Computed values

layered-hexagonal AlN (constrained flat) with O at a 6.25% anion-site fraction and cation vacancies at a 2.08% cation-site fraction for charge balance, clamped to the wurtzite phase's (0001) plane at -2% biaxial strain, Al47N45O3 cell by GGA-PBEsol (remark: the same calculation in HSE06 missed its lab check) -> computed band gap E_g (counting any defect levels) 3.64 eV
gas-phase reaction CoCp2 + Si(OCH3)(OSiH3)3 → Co(CH3O)Cp + Si(OSiH3)3(cyclo[CHCHCHCHCH]), second reactant: a molecular model of a methoxy group; surface modeled: silica by transition-state theory with Eckart tunneling on PW6B95-D3(BJ)//ωB97X-D3(BJ) (remark: not checked against measurements; another of the model's groups binds in the highest saddle, which may lie too low; needs a change of spin, so may be far slower; another path, which needs no crossing of spins, may set the rate) -> log10 k at 100 °C (quartet path, high-pressure limit, k in cm³ molecule⁻¹ s⁻¹) -34.3, log10 k at 200 °C (quartet path, high-pressure limit, k in cm³ molecule⁻¹ s⁻¹) -30.3, log10 k at 300 °C (quartet path, high-pressure limit, k in cm³ molecule⁻¹ s⁻¹) -27.8, log10 k at 400 °C (quartet path, high-pressure limit, k in cm³ molecule⁻¹ s⁻¹) -26.0
SiH2Cl2 adsorbed on (112)-oriented, Si-terminated tetragonal WSi2 after prior adsorption of 18.5 W atoms/nm², 1.24 nm² surface supercell by r²SCAN+rVV10//rev-vdW-DF2 (remark: the same calculation in rev-vdW-DF2 missed its lab check on clean surfaces; the surface itself rearranges; an adsorbed state may be short-lived; it may split as it lands; the layer is metastable; it binds differently on the clean surface) -> ΔE_ads relative to the clean surface (positive = weaker adsorption) -3.88 eV
SiICH2CHCH2* → CH2CHCH2* + SiI* step on the Ni/Si-terminated NiSi(010) slab (bulk axes ordered b < a < c) by optB88-vdW//rev-vdW-DF2 (remark: the same calculation in rev-vdW-DF2 missed its lab check; the saddle has no imaginary mode on a rigid slab; the barrier may be too low, as DFT didn't follow the whole path) -> activation barrier relative to the adsorbed reactant 1.03 eV
α-cristobalite SiO2(101) with 4.9 single Si-OH groups per nm², reaction O-Ni(C5H5)* + HCOOH → O-Ni(O2CH)* + CpH (co-reactant's ligand exchange; following O-H* + NiCp2 → O-Ni(C5H5)* + CpH; the grafted Ni is bonded to one O of the surface), surface cell area 1.63 nm² by transition-state theory on HSE06-D3(BJ)//r²SCAN+rVV10 (remark: r2SCAN+rVV10 missed its lab check on barriers; a barrierless path may exist; a higher saddle may lie on the way; a spin crossing wasn't calculated; the products lie above the transition state) -> log10 of the rate in s⁻¹ per unoccupied site for gas-phase reactant at 1 Torr crossing the barrier at 100 °C -5.3, log10 of the rate in s⁻¹ per unoccupied site for gas-phase reactant at 1 Torr crossing the barrier at 200 °C -4.2, log10 of the rate in s⁻¹ per unoccupied site for gas-phase reactant at 1 Torr crossing the barrier at 300 °C -3.5, log10 of the rate in s⁻¹ per unoccupied site for gas-phase reactant at 1 Torr crossing the barrier at 400 °C -2.9, log k (base 10, s⁻¹) referenced to the adsorbed state, T = 100 °C -3.6, log k (base 10, s⁻¹) referenced to the adsorbed state, T = 200 °C -0.3
amorphous indium gallium oxide with an atomic In:Ga ratio of 1:2, O atom (of a hydroxyl; neighbours Ga at 2.09 Å (which has 5 O), In at 2.23 Å (5 O), In at 2.35 Å (6 O); H at 1.007 Å; 1.01 Å from the defect) at interstitial H (charge +1; as a hydroxyl; nearest metals Ga at 2.3 Å, In at 2.4 Å, In at 2.6 Å, Ga at 2.7 Å and In at 2.9 Å) by HSE06 ΔSCF on r²SCAN geometries (remark: a learned potential made the glass; without the cell's charged background, about 0.2 eV higher per unit of positive charge) -> ΔBE(O 1s) relative to the O mean in the defect-free film 0.59 eV
cubic C (Fd-3m, #227), substitutional arsenic neighboring substitutional beryllium (As_C–Be_C), charge 0, spin 1/2, about C3v symmetry, nucleus: C with 3 C at 1.52 Å and 1 As at 1.80 Å, 1.8 Å from the atom with the most spin, mean of 3 alike by HSE -> carbon-13 contact hyperfine coupling 7.24 MHz, anisotropic ¹³C HFC A_aniso (A∥ = A_iso + 2A_aniso) 2.82 MHz, atomic spin population (Voronoi partitioning) 0.021 electrons, s contribution to the site's PAW-sphere spin magnetisation 0.001 electrons, local p-channel spin population (PAW-sphere projection) 0.010 electrons
tetragonal Mo2N (I4_1/amd, #141), freestanding 0.85 nm (100) film, 4-atomic-layer-thick film by PBEsol + non-self-consistent spin-orbit coupling on rescaled r²SCAN geometries -> DOS at E_F 0.550 states/(eV atom)
CoCp(CO)2 adsorbed on aminated monoclinic HfO2(001), with 3.8 bridging NH2 and 3.8 bridging OH per nm², coverage 0.95 × 10¹⁴ cm⁻², molecular state by RPBE-D3//r²SCAN+rVV10 (remark: not checked against measurements; the surface is metastable, as it has a lower form; at best metastable, as a reacted form is lower in r2SCAN+rVV10) -> E_ads (negative for stable adsorption) -0.63 eV
reaction Rh(Me-amd)(CO)2* → Rh(Me-amd)(CO)* + CO* on Rh(111) precovered with 7.6 CO per nm², 1.57 nm² cell, Me-amd: N,N'-dimethylacetamidinate by rev-vdW-DF2 (remark: this method missed its lab check on clean surfaces' barriers) -> activation barrier relative to the adsorbed reactant 0.13 eV, change in transition-state energy from the clean surface, with both energies relative to the gas 0.86 eV
gas-phase reaction Pt(CH2CHCH2)2 + SiH3N(CH3)2 → Pt(CH2CHCH2)(N(CH3)2) + SiH3CH2CHCH2 by ωB97X-D3(BJ) -> relative entropy ΔS of the singlet TS in step 1 of 2 at 298 K and 1 bar (separated reactants as zero) -208.5 J/(mol K), ZPE correction to the TS enthalpy relative to the isolated reactants (singlet surface, step 1 of 2) 8.6 kJ mol⁻¹
step MoCl5* + Al* → MoCl4* + AlCl* on Mo(110) with a preadsorbed Al coverage of 14.3 nm⁻², 1.12 nm² surface supercell by rev-vdW-DF2 (remark: this method missed its lab check on clean surfaces' barriers; a lower path, on which other bonds change too, may exist; the clean surface's value is doubtful) -> change in transition-state energy from the clean surface, with both energies relative to the gas 3.02 eV